First-principles data

* TiPt7Si5Ge3 [Pm, #6], +2.25% uniaxial strain along [100]: PBE density of states within about 0.4 eV of the Fermi level 0.415 states/eV per atom